DFT results

With PBE+rVV10L, we obtain for InAlSSe (Pm) a direction-averaged hole mass mh (harmonic mean) of 0.349 m_e.
Calculations on an isolated sheet of ordered In0.5Ga0.5S0.5Se0.5 (P3m1) (3 layers) with PBE+D3(BJ) yield a direction-averaged hole mass mh (harmonic mean) of 2.222 m_e.
With r²SCAN, we obtain for LaY3Ta2Nb2O16 (C2) a direction-averaged hole mass mh (harmonic mean) of 1.916 m_e and a ΔE_mix vs. C2 La2TaNbO8 and C2 Y2TaNbO8 of 9.087 meV per atom.
With PBE, we obtain for Ge2Sn3SiN8 (Pm) (remark: doubtful) a direction-averaged hole mass mh (harmonic mean) of 3.306 m_e.
Calculations on BiSbTe3 (C2/m) with r2SCAN+D3(BJ) yield a direction-averaged hole mass mh (harmonic mean) of 0.122 m_e. Measurements on BiSbTe3 (R-3m) find a hole mass of 0.14 m_e (single crystal, cyclotron mass, p-type metallic sample, Shubnikov-de Haas oscillations).
Calculations on a sheet of 1T-HfS2 (P-3m1) (2 layers) with r2SCAN+D3(BJ) yield a direction-averaged hole mass mh (harmonic mean) of 0.273 m_e.
With PBEsol, we obtain for ScAl2GaO6 (R3) (remark: doubtful) a direction-averaged hole mass mh (harmonic mean) of 1.074 m_e.
Calculations on LaYTa2O8 (P2) with PBEsol yield a direction-averaged hole mass mh (harmonic mean) of 2.224 m_e.
With PBE, we obtain for BN (P-6m2) (remark: doubtful) a direction-averaged hole mass mh (harmonic mean) of 0.900 m_e.
With r²SCAN, we obtain for ZnSnO3 (C2/m) (remark: doubtful) a direction-averaged hole mass mh (harmonic mean) of 9.079 m_e.
Calculations on Mg2Zn3S3Se2 (R3m) with optB88-vdW yield a direction-averaged hole mass mh (harmonic mean) of 0.410 m_e.
Calculations on Cs2PbCdBr3Cl3 (Pmmm) with r²SCAN yield a direction-averaged hole mass mh (harmonic mean) of 0.259 m_e.
With LDA, we obtain for HfPtSSe3 (Cm) (remark: doubtful: the gap is so narrow that the bands may be inverted) a direction-averaged hole mass mh (harmonic mean) of 0.517 m_e.
With vdW-DF-C09, we obtain for YGe2TaO8 (I-4) (remark: doubtful) a direction-averaged hole mass mh (harmonic mean) of 1.536 m_e.
Calculations on Ag2TlInI4 (I422) with WC yield a direction-averaged hole mass mh (harmonic mean) of 0.386 m_e and a ΔE_mix vs. I4/mcm AgTlI2 and I4/mcm AgInI2 of 0.414 meV per atom.
Calculations on Zn2Ni2TiSiO8 (Imm2) with r2SCAN+rVV10 yield a direction-averaged hole mass mh (harmonic mean) of 1.477 m_e, a highest spin magnetic moment among all atomic sites of 1.633 μB and a ΔE_mix vs. F-43m Ni4TiSiO8 and F-43m Zn4TiSiO8 of 0.619 meV per atom.
With r²SCAN, we obtain for ordered Sn0.5Ge0.5O2 (I-4m2) a direction-averaged hole mass mh (harmonic mean) of 2.957 m_e.
With r²SCAN, we obtain for Cd12S9Te2Se (P31m) a direction-averaged hole mass mh (harmonic mean) of 0.340 m_e and a ΔE_mix vs. P3m1 Cd4S3Se and P3m1 Cd4S3Te of -0.809 meV per atom.
With optB88-vdW, we obtain for In5AlP6 (Pm) a direction-averaged hole mass mh (harmonic mean) of 0.161 m_e.
Calculations on ordered In0.8Al0.2P0.4As0.6 (I-4m2) with PBEsol yield a direction-averaged hole mass mh (harmonic mean) of 0.076 m_e, an arithmetic mean of the Voigt and Reuss shear moduli of 31.13 GPa, a polycrystalline Young's modulus (Hill) of 80.20 GPa, an elastic constant C11 of 111.8 GPa and an elastic constant C12 of 28.58 GPa.
With PBE+D3(BJ), we obtain for Cs2SiAsP (Ima2) a direction-averaged hole mass mh (harmonic mean) of 0.662 m_e.
Calculations on BaSrHfSnO6 (I-4) with PBEsol (remark: doubtful) yield a direction-averaged hole mass mh (harmonic mean) of 1.415 m_e.
With r²SCAN, we obtain for In3Al2GaN6 (Cm) a direction-averaged hole mass mh (harmonic mean) of 0.478 m_e.
With PBE+D3(BJ), we obtain for ordered As2S1.5Se1.5 (Cm) (remark: doubtful) a direction-averaged hole mass mh (harmonic mean) of 0.732 m_e.
Calculations on TaPO5 (P4/nmm) with WC (remark: doubtful) yield a direction-averaged hole mass mh (harmonic mean) of 1.826 m_e.
With PBE+D3(BJ), we obtain for an isolated sheet of BiSbSeTe2 (C2/m) (2 layers) a direction-averaged hole mass mh (harmonic mean) of 0.284 m_e.
With SCAN, we obtain for CaCo2S4 (Fd-3m) a direction-averaged hole mass mh (harmonic mean) of 4.407 m_e.
With LDA, we obtain for Sr2HfZrO6 (I4/m) (remark: doubtful) a direction-averaged hole mass mh (harmonic mean) of 2.381 m_e.
With PBE, we obtain for LaSi2TaO8 (I-4m2) a direction-averaged hole mass mh (harmonic mean) of 1.264 m_e.
Calculations on ordered W0.5Mo0.5Te2 (C2/m) with PBE (remark: doubtful) yield a direction-averaged hole mass mh (harmonic mean) of 1.437 m_e.
With PBEsol+D3, we obtain for ordered Hg0.4Zn0.6S0.8Se0.2 (R3m) a direction-averaged hole mass mh (harmonic mean) of 0.220 m_e.
Calculations on CdZnSiO4 (I212121) with PBEsol (remark: doubtful) yield a direction-averaged hole mass mh (harmonic mean) of 4.444 m_e.